According to RPBE ΔSCF on r2SCAN+rVV10 geometries, a surface Co atom (bonded to 9 Co, and to Cl of the adsorbate; level with the adsorbate-free surface's top heavy atom; one of 3 alike) beside the adsorbed product of the step HfCl4 → HfCl3* + Cl* on pristine Co(0001) (coverage 1.19 per nm²) (remark: its lab check passed, but had no case like this; the product may have lower forms; about the mean of a spin-split line) has a core-level Co 2p3/2 binding-energy shift (relative to the substrate's own line) of -0.20 eV.